Relaxed structures from a DFT study of Zn on Ga's site at the Ga core of the Lomer edge dislocation in GaAs (F-43m)

They can include metastable forms and reference structures, such as a clean host or a free molecule. Learned potentials proposed many of the starting structures, and made any amorphous part.

The defect in the dipole's cell (As280Ga279Zn, charge -1), relaxed in r2SCAN:
560
Lattice="19.9079 -20.1493 -2.0116 19.9108 20.1493 1.9971 0 0 16.0337" pbc="T T T"
Ga 19.961 -18.001 -0.007
As 22.055 -16.567 -0.009
As 18.079 -16.513 -0.008
Ga 24.434 -12.284 -0.012
Ga 20.441 -12.25 -0.008
Ga 16.546 -12.143 -0.006
Ga 12.631 -11.979 -0.005
As 26.508 -10.878 -0.006
As 18.531 -10.755 -0.006
As 22.453 -10.812 -0.009
As 10.615 -10.675 -0.004
As 14.638 -10.68 -0.006
Ga 8.633 -6.674 -0.003
Ga 12.598 -6.673 -0.005
Ga 16.495 -6.562 -0.006
Ga 20.363 -6.473 -0.008
Ga 24.372 -6.467 -0.01
Ga 28.466 -6.383 -0.012
Ga 32.585 -6.383 -0.013
As 10.615 -5.362 -0.004
As 6.729 -5.222 -0.003
As 14.502 -5.222 -0.005
As 18.351 -5.034 -0.007
As 22.313 -5.024 -0.008
As 26.353 -4.975 -0.01
As 34.697 -4.976 -0.012
As 30.525 -4.857 -0.011
Ga 9.398 -1.231 -0.004
Ga 11.833 -1.232 -0.004
Ga 5.575 -0.807 -0.001
Ga 15.655 -0.807 -0.007
Ga 1.555 -0.736 0
Ga 19.676 -0.736 -0.008
Ga 23.719 -0.697 -0.009
Ga 37.332 -0.697 -0.014
Ga 27.814 -0.622 -0.01
Ga 33.238 -0.622 -0.012
As 19.561 -19.403 1.997
Ga 18.296 -15.096 1.996
Ga 22.266 -15.141 1.994
As 20.332 -13.674 1.996
As 24.353 -13.74 1.992
As 16.478 -13.521 1.998
Ga 18.529 -9.36 1.997
Ga 22.453 -9.366 1.995
Ga 26.496 -9.394 1.993
Ga 10.615 -9.331 2
Ga 14.627 -9.333 1.998
As 8.606 -8.018 2.001
As 12.624 -8.017 1.999
As 16.577 -7.933 1.998
As 20.469 -7.898 1.996
As 24.46 -7.926 1.996
As 28.512 -7.878 1.993
Ga 10.615 -4.029 2
Ga 6.848 -3.859 2.001
Ga 14.384 -3.859 2
Ga 18.151 -3.619 1.996
Ga 22.122 -3.592 1.996
Ga 26.216 -3.52 1.994
Ga 34.835 -3.521 1.992
Ga 30.526 -3.364 1.992
As 8.794 -2.511 2
As 12.437 -2.512 2
As 5.126 -2.207 2
As 16.104 -2.207 1.995
As 20.041 -2.144 1.996
As 24.053 -2.116 1.995
As 36.997 -2.116 1.991
As 28.22 -2.024 1.994
As 32.831 -2.024 1.992
Ga 8.238 1.916 2.012
Ga 12.993 1.915 2.009
Ga 4.08 2.108 2.002
Ga 17.152 2.108 1.995
Ga 21.18 2.148 1.996
Ga 25.123 2.205 1.996
Ga 35.929 2.206 1.99
Ga 28.791 2.68 1.993
Ga 32.26 2.679 1.992
As 10.615 3.097 1.991
As 6.266 3.465 1.993
As 14.964 3.465 1.99
As 19.085 3.583 1.996
As 23.061 3.636 1.996
As 26.767 3.93 1.994
As 34.283 3.93 1.992
As 30.526 4.275 1.993
Ga 8.586 7.706 1.972
Ga 12.646 7.706 1.972
Ga 16.708 7.865 1.995
Ga 20.701 7.899 1.996
Ga 24.595 8.006 1.995
Ga 28.511 8.17 1.994
As 10.616 9.232 1.996
As 14.633 9.271 2.003
As 18.689 9.336 1.998
As 22.61 9.395 1.996
As 26.503 9.469 1.995
Ga 24.647 13.588 1.995
Ga 16.77 13.681 1.999
Ga 20.779 13.676 1.997
As 18.829 15.125 1.998
As 22.79 15.115 1.996
Ga 19.957 -18.002 4.001
As 22.05 -16.565 3.999
As 18.077 -16.512 4.001
Ga 20.443 -12.25 4
Ga 24.436 -12.287 3.997
Ga 16.547 -12.143 4.002
Ga 12.631 -11.979 4.003
As 26.514 -10.886 3.997
As 18.533 -10.755 4.002
As 22.455 -10.813 3.999
As 10.615 -10.675 4.004
As 14.639 -10.68 4.002
Ga 8.633 -6.675 4.005
Ga 12.598 -6.674 4.003
Ga 16.496 -6.563 4.002
Ga 20.364 -6.474 4
Ga 24.373 -6.468 3.999
Ga 28.467 -6.383 3.996
Ga 32.583 -6.383 3.995
As 10.615 -5.364 4.004
As 6.728 -5.223 4.005
As 14.502 -5.224 4.003
As 18.352 -5.035 4
As 22.314 -5.025 4
As 26.354 -4.976 3.998
As 34.696 -4.976 3.996
As 30.525 -4.856 3.997
Ga 9.398 -1.236 4.007
Ga 11.833 -1.237 4.007
Ga 5.561 -0.819 4.008
Ga 15.669 -0.819 4.003
Ga 1.552 -0.738 4.007
Ga 19.68 -0.737 4
Ga 23.72 -0.697 3.999
Ga 37.331 -0.697 3.995
Ga 27.814 -0.622 3.998
Ga 33.237 -0.622 3.996
As 7.749 0.528 4.005
As 13.482 0.527 4.001
As 3.684 0.699 4.005
As 17.546 0.699 3.997
As 21.579 0.746 4
As 25.618 0.817 4
As 35.434 0.818 3.994
As 29.281 1.342 3.998
As 31.769 1.341 3.997
Ga 10.616 4.596 3.989
Ga 6.415 4.906 3.997
Ga 14.817 4.906 3.994
Ga 18.875 5.008 3.999
Ga 22.845 5.053 4
Ga 26.678 5.304 3.998
Ga 34.374 5.304 3.996
Ga 30.526 5.576 3.997
As 8.589 6.208 3.994
As 12.643 6.208 3.993
As 16.787 6.409 4
As 20.809 6.475 4
As 24.662 6.628 3.999
As 28.515 6.834 3.998
As 32.536 6.835 3.996
Ga 10.617 10.735 3.995
Ga 14.646 10.755 4.002
Ga 18.689 10.782 4.002
Ga 22.612 10.79 4
Ga 26.515 10.816 3.999
As 16.681 12.223 4.004
As 24.564 12.217 3.999
As 12.63 12.271 4.003
As 20.673 12.251 4.001
Ga 22.991 16.53 4
Ga 19.021 16.557 4.002
As 21.101 18.006 4
As 19.56 -19.403 6.006
Ga 18.296 -15.096 6.005
Ga 22.264 -15.142 6.004
As 20.332 -13.674 6.005
As 24.351 -13.739 6.003
As 16.478 -13.521 6.007
Ga 18.531 -9.361 6.006
Ga 22.455 -9.368 6.003
Ga 26.5 -9.4 6.002
Ga 10.615 -9.332 6.008
Ga 14.627 -9.334 6.007
As 8.605 -8.019 6.009
As 12.624 -8.018 6.007
As 16.578 -7.934 6.006
As 20.471 -7.9 6.004
As 24.464 -7.929 6.003
As 28.512 -7.878 6.002
Ga 10.615 -4.033 6.009
Ga 6.846 -3.863 6.01
Ga 14.386 -3.863 6.008
Ga 18.155 -3.623 6.005
Ga 22.123 -3.593 6.004
Ga 26.217 -3.521 6.002
Ga 34.835 -3.521 6
Ga 30.526 -3.364 6.001
As 8.793 -2.515 6.009
As 12.438 -2.517 6.01
As 5.122 -2.213 6.011
As 16.109 -2.213 6.005
As 20.043 -2.145 6.004
As 24.054 -2.117 6.004
As 36.996 -2.117 5.999
As 28.22 -2.024 6.002
As 32.831 -2.024 6
Ga 8.19 1.904 6.01
Ga 13.042 1.904 6.006
Ga 4.064 2.099 6.011
Ga 17.168 2.099 6.003
Ga 21.183 2.147 6.004
Ga 25.124 2.205 6.004
Ga 35.928 2.206 5.999
Ga 28.791 2.68 6.002
Ga 32.26 2.679 6.001
As 10.616 3.103 6.015
As 6.247 3.467 6.008
As 14.985 3.466 6.004
As 19.09 3.584 6.005
As 23.063 3.636 6.005
As 26.768 3.931 6.003
As 34.283 3.93 6
As 30.526 4.276 6.001
Ga 8.602 7.706 6
Ga 12.631 7.706 5.999
Ga 16.705 7.862 6.004
Ga 20.699 7.899 6.004
Ga 24.594 8.006 6.003
Ga 28.51 8.169 6.002
As 10.616 9.238 6.006
As 14.627 9.263 6.006
As 18.686 9.335 6.006
As 22.608 9.394 6.004
As 26.502 9.469 6.003
Ga 24.646 13.587 6.003
Ga 16.769 13.681 6.008
Ga 20.778 13.675 6.005
As 18.828 15.125 6.006
As 22.789 15.114 6.004
Ga 19.957 -18.002 8.01
As 22.05 -16.565 8.009
As 18.077 -16.513 8.01
Ga 20.443 -12.25 8.01
Ga 24.436 -12.287 8.01
Ga 16.547 -12.143 8.011
Ga 12.631 -11.979 8.012
As 26.514 -10.886 8.008
As 18.533 -10.755 8.01
As 22.456 -10.813 8.008
As 10.615 -10.675 8.013
As 14.639 -10.68 8.011
Ga 8.632 -6.677 8.014
Ga 12.598 -6.676 8.012
Ga 16.497 -6.564 8.011
Ga 20.365 -6.475 8.008
Ga 24.374 -6.468 8.006
Ga 28.467 -6.383 8.007
Ga 32.583 -6.383 8.006
As 10.615 -5.367 8.013
As 6.728 -5.225 8.014
As 14.503 -5.226 8.012
As 18.354 -5.037 8.009
As 22.314 -5.025 8.008
As 26.355 -4.976 8.006
As 34.696 -4.976 8.004
As 30.525 -4.856 8.005
Ga 9.398 -1.24 8.013
Ga 11.833 -1.24 8.013
Ga 5.558 -0.822 8.015
Ga 15.673 -0.822 8.01
Ga 1.549 -0.74 8.016
Ga 19.683 -0.74 8.009
Ga 23.721 -0.698 8.008
Ga 37.33 -0.698 8.003
Ga 27.815 -0.622 8.007
Ga 33.236 -0.622 8.005
As 7.75 0.527 8.015
As 13.481 0.527 8.012
As 3.682 0.696 8.017
As 17.549 0.697 8.009
As 21.58 0.746 8.008
As 25.618 0.817 8.008
As 35.433 0.818 8.003
As 29.281 1.342 8.006
As 31.769 1.341 8.005
Ga 10.616 4.623 8.014
Ga 6.409 4.905 8.015
Ga 14.824 4.905 8.011
Ga 18.877 5.007 8.01
Ga 22.846 5.053 8.009
Ga 26.677 5.304 8.007
Ga 34.374 5.304 8.005
Ga 30.526 5.576 8.006
As 8.584 6.212 8.014
As 12.648 6.211 8.012
As 16.789 6.41 8.011
As 20.809 6.475 8.009
As 24.662 6.629 8.007
As 28.515 6.835 8.007
As 32.536 6.835 8.005
Ga 10.617 10.738 8.013
Ga 14.641 10.749 8.012
Ga 18.687 10.78 8.01
Ga 22.611 10.789 8.008
Ga 26.514 10.815 8.007
As 16.678 12.219 8.011
As 20.671 12.25 8.009
As 24.563 12.216 8.007
As 12.63 12.271 8.012
Ga 22.987 16.526 8.009
Ga 19.019 16.556 8.01
As 21.099 18.005 8.009
As 19.561 -19.403 10.014
Ga 18.296 -15.096 10.014
Ga 22.266 -15.141 10.015
As 20.332 -13.674 10.014
As 24.353 -13.74 10.014
As 16.478 -13.521 10.015
Ga 18.53 -9.361 10.015
Ga 22.453 -9.367 10.013
Ga 26.496 -9.394 10.012
Ga 10.615 -9.332 10.017
Ga 14.627 -9.334 10.016
As 8.606 -8.019 10.018
As 12.624 -8.018 10.016
As 16.578 -7.933 10.015
As 20.469 -7.899 10.013
As 24.461 -7.926 10.01
As 28.512 -7.878 10.011
Ga 10.615 -4.033 10.016
Ga 6.846 -3.862 10.018
Ga 14.386 -3.863 10.016
Ga 18.156 -3.624 10.013
Ga 22.123 -3.594 10.012
Ga 26.217 -3.521 10.011
Ga 34.835 -3.521 10.009
Ga 30.526 -3.364 10.01
As 8.793 -2.516 10.017
As 12.438 -2.517 10.017
As 5.122 -2.214 10.02
As 16.109 -2.214 10.014
As 20.043 -2.145 10.014
As 24.054 -2.117 10.012
As 36.996 -2.117 10.007
As 28.22 -2.024 10.011
As 32.831 -2.024 10.009
Ga 8.191 1.904 10.021
Ga 13.041 1.904 10.017
Ga 4.064 2.099 10.022
Ga 17.168 2.099 10.015
Ga 21.183 2.147 10.013
Ga 25.124 2.205 10.013
Ga 35.928 2.206 10.007
Ga 28.791 2.68 10.011
Ga 32.26 2.679 10.009
As 10.616 3.104 10.012
As 6.247 3.467 10.022
As 14.985 3.466 10.018
As 19.09 3.584 10.015
As 23.063 3.636 10.013
As 26.768 3.931 10.011
As 34.283 3.93 10.009
As 30.526 4.275 10.01
Ga 8.602 7.706 10.027
Ga 12.631 7.706 10.026
Ga 16.706 7.862 10.017
Ga 20.699 7.899 10.014
Ga 24.594 8.006 10.012
Ga 28.51 8.169 10.011
As 10.617 9.238 10.02
As 14.627 9.263 10.017
As 18.686 9.335 10.015
As 22.608 9.394 10.012
As 26.502 9.469 10.012
Ga 24.645 13.586 10.011
Ga 16.769 13.681 10.015
Ga 20.776 13.674 10.014
As 18.827 15.125 10.014
As 22.788 15.112 10.013
Ga 19.961 -18.001 12.018
As 22.055 -16.567 12.018
As 18.079 -16.513 12.018
Ga 24.434 -12.284 12.019
Ga 20.441 -12.25 12.018
Ga 16.546 -12.143 12.019
Ga 12.631 -11.979 12.021
As 26.508 -10.878 12.012
As 18.531 -10.755 12.019
As 22.453 -10.812 12.016
As 10.615 -10.675 12.021
As 14.638 -10.68 12.02
Ga 8.633 -6.675 12.022
Ga 12.598 -6.674 12.02
Ga 16.496 -6.563 12.02
Ga 20.363 -6.474 12.017
Ga 24.373 -6.468 12.016
Ga 28.466 -6.383 12.016
Ga 32.585 -6.383 12.015
As 10.615 -5.364 12.022
As 6.729 -5.223 12.023
As 14.502 -5.224 12.021
As 18.352 -5.035 12.019
As 22.313 -5.025 12.017
As 26.354 -4.975 12.015
As 34.696 -4.976 12.013
As 30.525 -4.857 12.014
Ga 9.398 -1.235 12.019
Ga 11.834 -1.236 12.019
Ga 5.562 -0.819 12.022
Ga 15.669 -0.819 12.017
Ga 1.552 -0.738 12.026
Ga 19.68 -0.738 12.018
Ga 23.72 -0.697 12.016
Ga 37.331 -0.697 12.012
Ga 27.814 -0.623 12.015
Ga 33.237 -0.622 12.013
As 7.748 0.527 12.026
As 13.483 0.527 12.022
As 3.685 0.699 12.028
As 17.546 0.699 12.021
As 21.579 0.746 12.017
As 25.618 0.817 12.017
As 35.434 0.818 12.011
As 29.281 1.342 12.014
As 31.769 1.341 12.013
Ga 10.616 4.597 12.041
Ga 6.415 4.906 12.032
Ga 14.818 4.905 12.028
Ga 18.875 5.008 12.02
Ga 22.845 5.053 12.018
Ga 26.678 5.304 12.016
Ga 34.374 5.304 12.013
Ga 30.526 5.576 12.014
As 8.588 6.209 12.033
As 12.644 6.209 12.031
As 16.788 6.409 12.022
As 20.809 6.475 12.018
As 24.662 6.628 12.016
As 28.515 6.834 12.015
As 32.536 6.835 12.013
Ga 10.617 10.735 12.03
Ga 14.646 10.755 12.021
Ga 18.689 10.782 12.02
Ga 22.612 10.789 12.017
Ga 26.514 10.815 12.016
As 16.681 12.223 12.018
As 24.564 12.216 12.016
As 12.63 12.271 12.021
As 20.672 12.25 12.018
Ga 22.987 16.526 12.017
Ga 19.019 16.556 12.019
As 21.099 18.004 12.018
As 19.563 -19.403 14.022
Ga 18.294 -15.096 14.022
Ga 22.262 -15.139 14.021
As 20.328 -13.674 14.022
As 24.344 -13.741 14.02
As 16.476 -13.521 14.024
Ga 18.529 -9.36 14.023
Ga 22.453 -9.366 14.02
Ga 26.496 -9.396 14.02
Ga 10.615 -9.331 14.026
Ga 14.626 -9.333 14.024
As 8.606 -8.018 14.027
As 12.624 -8.017 14.025
As 16.577 -7.933 14.024
As 20.468 -7.898 14.022
As 24.46 -7.926 14.02
As 28.511 -7.878 14.019
Ga 10.615 -4.029 14.025
Ga 6.848 -3.859 14.026
Ga 14.384 -3.859 14.024
Ga 18.151 -3.619 14.023
Ga 22.122 -3.593 14.021
Ga 26.216 -3.52 14.019
Ga 34.836 -3.521 14.017
Ga 30.526 -3.364 14.018
As 8.794 -2.511 14.025
As 12.437 -2.512 14.026
As 5.126 -2.207 14.03
As 16.105 -2.207 14.025
As 20.041 -2.144 14.023
As 24.053 -2.116 14.021
As 36.998 -2.116 14.016
As 28.22 -2.024 14.019
As 32.831 -2.024 14.017
Ga 8.243 1.917 14.017
Ga 12.988 1.916 14.012
Ga 4.081 2.108 14.031
Ga 17.152 2.108 14.024
Ga 21.179 2.148 14.021
Ga 25.123 2.205 14.021
Ga 35.929 2.206 14.015
Ga 28.791 2.68 14.019
Ga 32.26 2.679 14.017
As 10.616 3.099 14.039
As 6.268 3.465 14.036
As 14.963 3.464 14.032
As 19.085 3.583 14.023
As 23.061 3.636 14.022
As 26.767 3.93 14.019
As 34.283 3.93 14.017
As 30.526 4.275 14.018
Ga 16.708 7.865 14.026
Ga 20.701 7.899 14.023
Ga 24.595 8.006 14.02
Ga 28.511 8.17 14.019
As 10.617 9.232 14.029
As 14.634 9.271 14.021
As 18.689 9.337 14.023
As 22.61 9.395 14.021
As 26.503 9.469 14.02
Ga 24.646 13.587 14.02
Ga 16.77 13.681 14.024
Ga 20.778 13.675 14.023
As 18.828 15.125 14.023
As 22.79 15.114 14.023
Ga 8.587 7.705 14.055
Ga 12.647 7.706 14.052
As 7.763 0.545 16.031
As 13.467 0.545 16.028
As 3.69 0.701 16.033
As 17.541 0.701 16.026
As 21.577 0.746 16.025
As 25.617 0.817 16.025
As 35.435 0.818 16.02
As 29.281 1.341 16.023
As 31.77 1.341 16.022
Zn 10.617 4.622 16.033
Ga 6.429 4.937 16.031
Ga 14.805 4.936 16.027
Ga 18.879 5.011 16.026
Ga 22.847 5.053 16.026
Ga 26.678 5.304 16.024
Ga 34.373 5.304 16.021
Ga 30.526 5.575 16.022
As 8.594 6.207 16.03
As 12.639 6.208 16.028
As 16.796 6.408 16.027
As 20.813 6.475 16.026
As 24.664 6.628 16.024
As 28.516 6.834 16.023
As 32.536 6.835 16.022
Ga 10.617 10.735 16.03
Ga 14.646 10.753 16.029
Ga 18.69 10.782 16.028
Ga 22.613 10.79 16.025
Ga 26.515 10.816 16.024
As 16.681 12.223 16.028
As 24.565 12.217 16.025
As 12.631 12.271 16.029
As 20.673 12.251 16.027
Ga 22.991 16.53 16.027
Ga 19.021 16.557 16.027
As 21.101 18.006 16.027
